1. hafnium vanadium tin selenide (Hf2VSnSe8) in P-3m1, +3% [11-20]/[1-100] shear strain: PBE+D3(BJ) mean nearest-neighbour (NN) spacing 2.627 angstrom, minimum first-shell distance around Hf 2.649 angstrom, largest Hf–ligand distance in the first coordination shell 2.673 angstrom
2. ordered TaAs0.5P0.5 in Imm2, under biaxial strain of +1% in the (001) plane, other dimensions fixed: GGA-PBE mean nearest-neighbour (NN) spacing 2.577 angstrom, minimum first-shell distance around P 2.544 angstrom, largest P–ligand distance in the first coordination shell 2.588 angstrom
3. Hf2TiCN2 in Imm2, on the lattice of Hf2ZrCN2: GGA-PBE mean nearest-neighbour (NN) spacing 2.262 angstrom, average distance from the Ti site to its 6 nearest neighbors 2.294 angstrom
4. ordered Hf0.75Zr0.25O2 in I-42m, [001] axis strained by -3%, remaining dimensions unchanged: GGA-PBEsol mean nearest-neighbour (NN) spacing 2.069 angstrom, minimum first-shell distance around O 2.065 angstrom, largest O–ligand distance in the first coordination shell 2.558 angstrom
5. HfGeO4 (hafnium germanate) in Cmmm, fixed TiGeO4 cell: GGA-PBE mean nearest-neighbour (NN) spacing 1.897 angstrom, average distance from the Hf site to its 6 nearest neighbors 2.019 angstrom
6. TaMoAs2I2 in Cm, +2% uniaxial strain along [010], other dimensions held: PBE+D3(BJ) mean nearest-neighbour (NN) spacing 2.630 angstrom, minimum first-shell distance around Mo 2.551 angstrom, largest Mo–ligand distance in the first coordination shell 2.783 angstrom
7. In2GaAlSb4 in Pmm2, +3% uniaxial strain along [010], other dimensions held: r²SCAN mean nearest-neighbour (NN) spacing 2.743 angstrom, minimum first-shell distance around Al 2.707 angstrom, largest Al–ligand distance in the first coordination shell 2.743 angstrom
8. CdSb2Si in P3m1, fixed CdSiBi2 cell: DFT-LDA mean nearest-neighbour (NN) spacing 2.684 angstrom, average distance from the Sb site to its 4 nearest neighbors 2.769 angstrom
9. gallium aluminum arsenide (GaAl6As7) in R3m, +1.12% [0001]/[1-100] shear strain: GGA-PBE mean nearest-neighbour (NN) spacing 2.479 angstrom, minimum first-shell distance around As 2.477 angstrom, largest As–ligand distance in the first coordination shell 2.490 angstrom
10. cesium cobalt selenide (Cs2CoSe2) in Ibam, under biaxial strain of +1.6% in the (100) plane, other dimensions fixed: GGA-PBEsol (remark: not the ground state) mean nearest-neighbour (NN) spacing 2.875 angstrom, minimum first-shell distance around Co 2.411 angstrom, largest Co–ligand distance in the first coordination shell 2.411 angstrom
11. barium calcium titanium oxide (Ba2CaTi3O9) in Cmmm, +1.2% [001]/[100] shear strain: GGA-PBEsol mean nearest-neighbour (NN) spacing 2.113 angstrom, minimum first-shell distance around Ti 1.942 angstrom, largest Ti–ligand distance in the first coordination shell 1.998 angstrom
12. rutile tin dioxide in P4_2/mnm, under biaxial strain of +1.6% in the (001) plane, other dimensions fixed: r²SCAN mean nearest-neighbour (NN) spacing 2.077 angstrom, minimum first-shell distance around Sn 2.077 angstrom, largest Sn–ligand distance in the first coordination shell 2.096 angstrom